With r2SCAN+U, we obtain for alpha-Fe₂O₃ a Fe c-axis RMS displacement at 298 K of 0.066 Å, a u_rms,⊥c(Fe, 298 K) of 0.062 Å, an O c-axis RMS displacement at 298 K of 0.073 Å and a u_rms,⊥c(O, 298 K) of 0.068 Å. Calculations on Ag1 Cl6 Ir1 [C2] with r2SCAN+rVV10 (remark: without LO-TO splitting) yield an ω_max(Γ) of 342 cm⁻¹. Calculations on electrons as charge carriers in tetragonal YNbO₄ with HSE06 with spin–orbit coupling yield a S (300 K, doping 1e+18 cm⁻³) of -730 μV K⁻¹, a S (300 K, doping 1e+19 cm⁻³) of -532 μV K⁻¹, a S (300 K, doping 1e+20 cm⁻³) of -333 μV K⁻¹ and a S (300 K, doping 1e+21 cm⁻³) of -138 μV K⁻¹. With r2SCAN+rVV10, we obtain for K1 Sb2 [C2/m] a K-projected mean phonon frequency of 98 cm⁻¹ and a Sb-projected mean phonon frequency of 98 cm⁻¹. Calculations on Cr1 O4 Sn1 [P2₁/c] (300 K) with r2SCAN+U yield a lattice component of thermal conductivity (κl) of 16 W/(m·K), an isotopically pure lattice thermal conductivity of 16 W/(m·K), a κph with boundary scattering for 100 nm grains of 9.3 W/(m·K), a lattice heat diffusivity of 5.6 mm²/s, a heat capacity at constant volume (Cv) of 2.83 MJ/(m³ K) and a heat-capacity-weighted anharmonic phonon linewidth as a percentage of frequency of 1.3. With r²SCAN, we obtain for La1 O4 V1 [I4₁/a] (300 K) an a-axis lattice thermal conductivity of 5.4 W/(m·K), a κ_lat (b axis) of 5.4 W/(m·K) and a κph ∥ c of 4.1 W/(m·K). With r2SCAN+rVV10, we obtain for In1 Mn1 Se3 Y1 [P2₁/m] an avg. on-site spring constant k of Y of 118 N/m, an avg. on-site spring constant k of Mn of 110 N/m, an avg. on-site spring constant k of In of 20 N/m and an avg. on-site spring constant k of Se of 92 N/m. Calculations on S1 Sc1 Se1 [C2/m] with r²SCAN yield a vibrational Helmholtz free energy at 50 K of 35 meV/atom, a vibrational Helmholtz free energy at 100 K of 32 meV/atom, a vibrational Helmholtz free energy at 200 K of 15 meV/atom, a vibrational Helmholtz free energy at 298 K of -13 meV/atom, a vibrational Helmholtz free energy at 600 K of -139 meV/atom and a vibrational Helmholtz free energy at 1000 K of -365 meV/atom. With r²SCAN, we obtain for Al2 In1 N3 [Cc] (300 K) a lattice component of thermal conductivity (κl) of 61 W/(m·K), an isotopically pure lattice thermal conductivity of 61 W/(m·K), a κph with boundary scattering for 100 nm grains of 17 W/(m·K), a lattice heat diffusivity of 26 mm²/s, a heat capacity at constant volume (Cv) of 2.31 MJ/(m³ K) and a heat-capacity-weighted anharmonic phonon linewidth as a percentage of frequency of 0.33. With HSE06 with spin–orbit coupling, we obtain for positive charge carriers (holes) in Ag1 B3 O5 [Pna2₁] (remark: The holes are so heavy that they may hop rather than move in bands, which the calculation assumes) a S (900 K, doping 1e+18 cm⁻³) of 854 μV K⁻¹, a S (900 K, doping 1e+19 cm⁻³) of 655 μV K⁻¹, a S (900 K, doping 1e+20 cm⁻³) of 457 μV K⁻¹ and a S (900 K, doping 1e+21 cm⁻³) of 258 μV K⁻¹. Calculations on Cu1 K2 P1 [Cmcm] (300 K) with r2SCAN+rVV10 yield a phonon frequency below which 50% of the heat is carried for a grain size of 100 nm of 55 cm⁻¹ and a phonon frequency below which 90% of the heat is carried for a grain size of 100 nm of 128 cm⁻¹. Calculations on kilchoanite (Ca₃Si₂O₇) with r²SCAN yield a r.m.s. amplitude of vibration of oxygen parallel to the a axis at 298 K of 0.093 Å, an RMS atomic displacement (O, b axis, 298 K) of 0.084 Å and an O c-axis RMS displacement at 298 K of 0.089 Å.